First-principles data

PBEsol run on ordered Ga0.5Al0.5Se (space group #62) finished: computed band gap = 1.04 eV
vdW-DF3-opt2 run on CuPS (space group Pnma) finished: computed band gap = 0.00 eV
HSE06 run on Ba2BiLuO6 (space group #225) finished: computed band gap = 3.43 eV
HSE06 run on Mg3HgTe4 (space group P-43m), at 2 GPa finished: computed band gap = 2.07 eV
HSE06 run on Br2Pb2Te (space group #166), constrained to the Pb2TeI2 lattice finished: computed band gap = 2.29 eV
HSE06 run on chalcopyrite CdSb2Sn finished: computed band gap = 0.19 eV
LDA run on CsInSe2 (space group #119) finished: computed band gap = 1.05 eV [measured: CsInSe2 (phase not stated): band gap = 2.81 eV]
r2SCAN+D3(BJ) run on ScIn2Ga2N5 (space group R3m) finished: computed band gap = 0.94 eV
HSE06 run on AlCMn4 (space group #97) finished: computed band gap = 0.00 eV
HSE06 run on AsPbTi2Zr2 (space group #107), constrained to the Zr2Ti2PbSb lattice finished: computed band gap = 0.00 eV
HISS run on Ca2SiZn (space group #38) finished: computed band gap = 0.00 eV
HSE06 run on InO2Rb (space group #166) finished: computed band gap = 3.59 eV
HSEsol+SOC run on Pt2CdZn (space group Pmmm), on the lattice of Pt2AgZn finished: computed band gap = 0.00 eV
HSE06 run on AlRuTi (space group #107), under +4.5% shear between [110] and [001] finished: computed band gap = 0.00 eV
LDA run on AuBa2BrO2 (space group #166) finished: computed band gap = 2.22 eV
r2SCAN run on AgAl4AuCa6 (space group #139) finished: computed band gap = 0.00 eV